DFT results

Ag on the Al site at the (112)[1-10] symmetric tilt grain boundary of θ-CuAl2, 1.21 solute atoms per nm²; r2SCAN (remark: may include another fault beside the boundary; a lower structure may exist); shortest Ag–Cu interatomic distance 2.67 Å; shortest Ag–Al interatomic distance 2.70 Å; extra boundary-normal displacement of the grains compared with the clean boundary (positive = expansion) 0.00 Å